First-principles data

formula & system & method & remark & theoretical electronic gap of the thin product slab (surface states included, no gas-phase products present) [eV] \\
\hline
α-quartz SiO2(0001) with 9.7 geminal silanols per nm² & etch step (*O)SiF3 + CH3F(g) → *OCH3 + SiF4(g) (CH3F breaking the last Si-O back bond; once the site has reacted with 1 HF), 1.44 nm² cell & r2SCAN+rVV10 & other bonds change too & 6.08 \\